Simulation summary

1. Li atom occupying an Cu site in amorphous Cu₅₀Ta₅₀, mean value over the sites sampled: PBEsol on r2SCAN geometries (remark: the same calculation in r2SCAN missed its lab check; a learned potential made the glass; only 1 site gave a value; sites were chosen for an easy hop of the host's atom) E_a(vacancy hop) − E_a(Cu self-hop), from barrier difference minus vacancy binding -0.38 eV